First-principles data

Formula & Symmetry & System & Theory & Remark & Isotropic ¹³C hyperfine coupling a [MHz] & Axial ¹³C hyperfine coupling b (A∥ = a + 2b) [MHz] & Net spin on the atom (in its Voronoi cell) [electrons] & Net s spin on the atom (in its PAW sphere) [electrons] & Net p spin on the atom (in its PAW sphere) [electrons] \\
\hline
4H-silicon carbide & P6_3mc & nearest-neighbor B_Si–Mg_Si pair, 4H polytype, charge 0, spin 3/2, on the quasi-cubic site of Si and the quasi-cubic site of Si, about C1 symmetry, nucleus: C with 3 Si at 1.85 to 1.87 Å and 1 Mg at 2.15 Å, 3.63 Å from the atom with the most spin & HSE06 & the ground state is unsure & 12.8 & 12.7 & 0.406 & 0.013 & 0.220 \\